Computed values

ordered GeSe₀.₅Te₀.₅ in Cm, No. 8 by PET-MAD-S 1.6 (machine-learned potential) => volume per atom 26 Å³/atom
O6 Pb1 Sn1 Ti2 in Amm2, No. 38 by MACE-MPA-0 (machine-learned potential) (remark: doubtful: it relaxed to a cell whose proportions differ from the given one's by over 8%) => volume per atom 15 Å³/atom
Bi1 Ga1 Pd2 Ti2 in I4̄2d, No. 122 by PET-OMat-S (machine-learned potential) => volume per atom 20 Å³/atom
Zr2AuB2 in Cmmm by PET-MAD-S 1.6 (machine-learned potential) => volume per atom 14 Å³/atom
B2 Ge1 Mn5 in I4/mcm, No. 140 by PET-OMat-S (machine-learned potential) => volume per atom 10 Å³/atom
Ge1 Hf1 Ni1 in F4̄3m, No. 216 by GGA-PBEsol => volume per atom 16 Å³/atom
Co1 Ni4 Pd3 Pt1 in Fmm2, No. 42 by GGA-PBEsol => volume per atom 13 Å³/atom
La2Ru4Al3InB2 in I4mm by OFR2 => volume per atom 17 Å³/atom
La2AgSi in P21/m by PET-MAD-S 1.6 (machine-learned potential) => volume per atom 27 Å³/atom
Al4 S1 Se4 Te1 in Pmm2, No. 25 by GGA-PBEsol => volume per atom 27 Å³/atom
Rh1 Ru3 Zr4 in Amm2, No. 38 by HSE => volume per atom 18 Å³/atom
Cu2 Pt1 Ru1 Zn1 in C2, No. 5 by r²SCAN => volume per atom 13 Å³/atom
Au1 La5 in P4/mmm, No. 123 by GGA-PBEsol => volume per atom 31 Å³/atom
Al2 Te3 in Cc, No. 9 by GGA-PBEsol => volume per atom 31 Å³/atom
Ti3Mo in Fm-3m by PET-OMat-S (machine-learned potential) => volume per atom 16 Å³/atom
C4 Mo1 Ti2 W1 in R3m, No. 160 by r²SCAN => volume per atom 10 Å³/atom
SrCa3SiGe in Pm by HSE => volume per atom 29 Å³/atom
Cu2 Nb1 in P6/mmm, No. 191 by PET-OMAD-S (machine-learned potential) => volume per atom 13 Å³/atom
InGa3As2Sb2 in Fmm2 by r²SCAN => volume per atom 27 Å³/atom
LaAuAl2 in C2/m by GGA-PBEsol => volume per atom 22 Å³/atom
Ba4 S3 Si2 Te5 in P1, No. 1 by GGA-PBEsol => volume per atom 34 Å³/atom
Mn1 Ni3 Se1 Te3 in R3m, No. 160 by MACE-MPA-0 (machine-learned potential) => volume per atom 22 Å³/atom
WSTe in P63mc by rev-vdW-DF2 => volume per atom 21 Å³/atom
La1 Na1 Se2 in R3̄m, No. 166 by GGA-PBEsol => volume per atom 28 Å³/atom